Computed values

LiBa2NpO6 (Fm-3m) by DFT-r2SCAN => theoretical smallest direct gap 1.22 eV
hexagonal lutetium hydroxide by DFT-r2SCAN => theoretical smallest direct gap 4.31 eV
monoclinic Ni3Fe9O16 (P2, monoclinic) by r2SCAN+U => largest atom-resolved magnetic moment 4.02 μB, saturation magnetisation μ_0M_s 0.00 T, energy by which FM order is favored over the best competing order -164 meV per magnetic atom
tetragonal CaBe2N2 (P4/mbm, tetragonal) by DFT-r2SCAN => magnetic moment per atom 0.0 μB/atom
Cs2NaAlF6 (Fm-3m) by DFT-HSE06 => formation enthalpy -3.3 eV per atom
LaAlF6 (R-3m) by r2SCAN0 => theoretical band gap 10.2 eV
double perovskite Cs2AgInBr6 (Fm-3m) by DFT-r2SCAN => magnetic moment per atom 0.0 μB/atom
monoclinic Rb3PbSb3 (Cm, monoclinic) by r2SCAN+rVV10 => density ρ 4.79 g/cm3, energy relative to competing phases 28 meV atom⁻¹, atomisation energy per atom 2.47 eV per atom, DOS at the Fermi level 0.03 per eV per atom
monoclinic Tl2ZrS3 (P2_1/m, monoclinic) by DFT-PBE => formation enthalpy -1.0 eV per atom
RbNpF6 (Fm-3m) by DFT-r2SCAN (remark: the magnetic order is undecided) => magnetic moment per atom 0.2 μB/atom
rhombohedral Ba2NCl (R-3m, rhombohedral) by HSEsol => volume 27 Å³ per atom
rhombohedral Ge2SbTe2 (R3m, rhombohedral), start: HSE06 by GW (G0W0@HSE06) => theoretical band gap 0.4 eV
rhombohedral CsLaS2 (R-3m, rhombohedral) by DD-r2SCANH with spin-orbit coupling => theoretical band gap 4.0 eV
tetragonal TiGeSi4O12 (I-4, tetragonal) by DFT-r2SCAN => magnetic moment per atom 0.0 μB/atom
PbHgF4 (I41/amd) by r2SCAN+rVV10 (remark: without LO-TO splitting) => top zone-centre optical mode 354 cm^-1
CsMnTe2 (I-4m2), compare: mixture by LDA against the same mixture => LDA decomposition energy (compound minus competing-phase mixture) 147 meV atom⁻¹